First-principles data

Q: What does r²SCAN+rVV10 give for the reaction O-H* + BCl3 → O-BCl2* + HCl (first ligand exchange) on wurtzite-phase ZnO(10-10) carrying 3.0 terminal OH/nm², 3.0 bridging OH/nm² and 3.0 H2O/nm² (slab model with a 1.34 nm² lateral cell) (remark: other bonds change too)?
A: The length of the new B-O bond in the product is 1.30 Å.